Computed values

Sr2CaF6 in P-3m1, neutral Sr vacancy, 36-atom cell, from the pure elements by DFT (LDA) => defect formation energy 14.69 eV
AlGa₄As₅ in Cm, v_As (q = 0) defect (site 3 of 5), relative to the pure elements, supercell of 30 atoms by DFT (LDA) => defect formation energy 3.62 eV